## Sc2TaC2 [P-3m1, no. 164], (01-13) surface
r2SCAN results
E_vac − EF: 3.20 eV

## TiWFe4Al2 [P4/mmm, no. 123], (1 1 3) surface, spin polarisation off
r2SCAN results
E_vac − EF: 4.35 eV

## corundum-type V2O3 [R-3c], (01-12) surface
r2SCAN results
E_vac − EF: 3.88 eV
experimental value: V2O3 (R-3c): work function = 4.9 eV (photoemission spectroscopy)

## Cu7S4 [P-43m], (100) surface
r2SCAN results
E_vac − EF: 5.37 eV

## BaYb4Te5 [R-3m, no. 166], (10-17) surface
r²SCAN+rVV10 results
E_vac − EF: 2.57 eV

## TlReO3 [C2/c], (100) surface
r2SCAN results
E_vac − EF: 3.21 eV

## Mn4SiB4 [Immm, no. 71], (1 2 1) surface
r2SCAN results
E_vac − EF: 4.74 eV

## Zr30In5CBi18 [R-3m, no. 166], (11-20) surface
r2SCAN results
E_vac − EF: 4.04 eV

## YCoSi2 [Cmcm], (131) surface, no spin
r2SCAN results
E_vac − EF: 4.04 eV

## MnFeCo2 [P4/mmm, no. 123], (1 0 1) surface
r2SCAN results
E_vac − EF: 4.17 eV

## Eu3GaO [Imma, no. 74], (2 1 1) surface
r2SCAN results
E_vac − EF: 2.82 eV

## FeCo2B [Pnma, no. 62], (0 2 1) surface
r2SCAN results
E_vac − EF: 4.61 eV

## Ta2CP [P63/mmc], (10-10) surface
r2SCAN results
E_vac − EF: 4.27 eV

## TiV5C3 [C2/m], (10-1) surface
r²SCAN+rVV10 results
E_vac − EF: 3.45 eV

## Pt6Si [P4/mmm, no. 123], (0 0 1) surface
r²SCAN+rVV10 results
E_vac − EF: 5.28 eV

## Ni2PtSi6 [C2/c, no. 15], (0 1 0) surface, spin polarisation off
r2SCAN results
E_vac − EF: 4.61 eV

## Mn3NiSb3 [Pnma, no. 62], (1 1 0) surface
r2SCAN results
E_vac − EF: 4.33 eV

## Ti2Al3 [C2/m, no. 12], (1 1 -2) surface
PBEsol results
E_vac − EF: 4.41 eV

## Co6GeSi [P-6m2, no. 187], (11-20) surface
r2SCAN results
E_vac − EF: 4.51 eV

## LiB4N4 [C2/m, no. 12], (4 0 1) surface
r²SCAN+rVV10 results
E_vac − EF: 2.66 eV

## HfIrZn [Cmcm], (001) surface
r2SCAN results
E_vac − EF: 4.23 eV

## AcSi2 [P6/mmm, no. 191], (11-20) surface
r²SCAN+rVV10 results
E_vac − EF: 3.32 eV

## TaRu4Al3 [P4/mmm, no. 123], (1 1 3) surface
r2SCAN results
E_vac − EF: 4.46 eV

## Ta2Au6Al [Fmmm, no. 69], (1 0 1) surface
r2SCAN results
E_vac − EF: 4.82 eV